DFT results

According to CCSD(T)//ωB97X-D3(BJ), gaseous MnI3 (name: manganese triiodide) (remark: not checked against measurements) has an AIE (cation rearranges) of 8.42 eV and an adiabatic EA of 4.62 eV.

At the r2SCAN-D4//ωB97X-D3(BJ) level, gaseous MoO2Cl(NEtMe) (name: chloro(ethylmethylamido)dioxomolybdenum) (remark: not checked against measurements; the ion is at best metastable) shows a first adiabatic ionization energy of 8.72 eV.

At the PBE0-D3(BJ)//ωB97X-D3(BJ) level, gaseous ZrCl3(NMe2) (name: trichloro(dimethylamido)zirconium) (remark: not checked against measurements; a structure keeps a stray imaginary mode) shows a first adiabatic ionization energy of 8.41 eV.

At the r2SCAN-D4//ωB97X-D3(BJ) level, gaseous SiHFI (name: fluoroiodosilyl radical) shows a first adiabatic ionization energy of 7.86 eV.